First-principles data

r²SCAN+rVV10 gives the band of the antisymmetric C-H stretch of CH3 bonded to C (8 modes per cell) at the reacting site after the step O-SiMe3* + [AlMe2(OiPr)]2 → O-Al2Me3(OiPr)2* + SiMe4 (earlier: SiMe3(NMe2) binds at O-H and loses NMe2 as HNMe2) on (101)-oriented alpha-cristobalite SiO₂ with 4.9 Q3 Si-OH surface sites per nm² (cell area 1.6 nm²) (remark: such values missed their lab check in r2SCAN+rVV10; the product may have lower forms) an ω_harm (lowest mode of the band) of 3089 cm^-1 and a harmonic wave number of the uppermost mode in the band of 3120 cm^-1.
r²SCAN+rVV10 gives the band of the umbrella of CH3 bonded to three Ru (3 modes per cell) at the reacting site after the step AlMe2* → AlMe* + Me* (earlier: AlMe3 monomer dissociates at its bond to Me) on bare Ru(0001) (1.0 nm² cell) (remark: such values missed their lab check in r2SCAN+rVV10; one Me had left the Al atom beforehand, which the equation doesn't show; the product may have lower forms) an ω_harm (lowest mode of the band) of 1172 cm^-1 and a harmonic wave number of the uppermost mode in the band of 1179 cm^-1.
r²SCAN+rVV10 gives the band of the C-C stretch of CH bonded to two C and W (mixed with the bend of CH bonded to two C and W; the higher in wavenumber of 2 such; 2 modes per cell) at the reacting site after the step RuCp2 → Ru(C5H5)* + C5H5* on bare W(110) (1.1 nm² cell) (remark: such values missed their lab check in r2SCAN+rVV10; the product may have lower forms) an ω_harm (lowest mode of the band) of 1215 cm^-1 and a harmonic wave number of the uppermost mode in the band of 1226 cm^-1.
r²SCAN+rVV10 predicts that the band of the antisymmetric N-C stretch of CH3 bonded to N (3 modes per cell) at the reacting site after the step O-H* + Hf(NMe2)4 → O-Hf(NMe2)3* + HNMe2 on OH/NH-terminated β-Si₃N₄(0001) (6.0 OH nm⁻², 6.0 NH nm⁻²) (cell area 1.5 nm²) (remark: such values missed their lab check in r2SCAN+rVV10; the product may have lower forms) has an ω_harm (lowest mode of the band) of 1173 cm^-1, a harmonic wave number of the uppermost mode in the band of 1180 cm^-1, a band position in the harmonic approximation with the electric vector perpendicular to the surface of 1173 cm^-1 and an infrared absorption wavenumber (harmonic approx., in-plane field) of 1179 cm^-1.
r²SCAN+rVV10 gives the band of the C-H stretch of CH bonded to two C and Rh (the higher in wavenumber of 2 such; 4 modes per cell) at the reacting site before the step C5H5* + H* → CpH (earlier: CpH dissociates at a bond to H) on pristine Rh(111) slab (cell area 1.0 nm²) (remark: such values missed their lab check in r2SCAN+rVV10) an ω_harm (lowest mode of the band) of 3147 cm^-1 and a harmonic wave number of the uppermost mode in the band of 3171 cm^-1.
r²SCAN+rVV10 predicts that the band of the Mo-F stretch of F bonded to Mo and W (4 modes per cell) at the reacting site after the step WF6 → WF5* + F* on pristine Mo(110) slab (cell area 1.1 nm²) (remark: such values missed their lab check in r2SCAN+rVV10; the product may have lower forms) has an ω_harm (lowest mode of the band) of 302 cm^-1 and a harmonic wave number of the uppermost mode in the band of 361 cm^-1.
r²SCAN+rVV10 gives the band of the umbrella of CH3 bonded to Si (2 modes per cell) at the reacting site after the step O-H* + O-SiMe2(NMe2)* → (O)2SiMe2* + HNMe2 (earlier: SiMe2(NMe2)2 binds at O-H and loses NMe2 as HNMe2) on OH-terminated amorphous InGaZnO₄ (6.9 OH nm⁻²) (cell area 1.2 nm²) (remark: such values missed their lab check in r2SCAN+rVV10; one small patch, and a learned potential made the glass; the product may have lower forms) an ω_harm (lowest mode of the band) of 1243 cm^-1, a harmonic wave number of the uppermost mode in the band of 1264 cm^-1, a band position in the harmonic approximation with the electric vector perpendicular to the surface of 1260 cm^-1 and an infrared absorption wavenumber (harmonic approx., in-plane field) of 1244 cm^-1.
r²SCAN+rVV10 predicts that the band of the bend of SiH bonded to Ge and two Si (2 modes per cell) beside the reacting site before the step BH3(g) → BH2* + H* (at two bonded surface atoms (bare Ge and bare Ge)) on otherwise hydrogen-terminated Si(110) surface (cell area 1.3 nm²) has an ω_harm (lowest mode of the band) of 609 cm^-1 and a harmonic wave number of the uppermost mode in the band of 639 cm^-1.
r²SCAN+rVV10 gives the band of the antisymmetric Mo-C stretch of C bonded to Mo and O (3 modes per cell) at the reacting site after the step Mo(CO)6 → Mo(CO)5* + CO* on pristine Cu(111) slab (cell area 0.9 nm²) (remark: such values missed their lab check in r2SCAN+rVV10; the product may have lower forms) an ω_harm (lowest mode of the band) of 385 cm^-1 and a harmonic wave number of the uppermost mode in the band of 401 cm^-1.
r²SCAN+rVV10 predicts that the band of the rock of CH3 bonded to Si (mixed with the antisymmetric Si-C stretch of CH3 bonded to Si; the 2nd highest in wavenumber of 3 such; 2 modes per cell) at the reacting site after the step SiMe3* → SiMe2* + Me* (earlier: SiMe3(NMe2) dissociates at its bond to NMe2) on pristine Ir(111) slab (cell area 1.0 nm²) (remark: such values missed their lab check in r2SCAN+rVV10; the product may have lower forms) has an ω_harm (lowest mode of the band) of 734 cm^-1 and a harmonic wave number of the uppermost mode in the band of 740 cm^-1.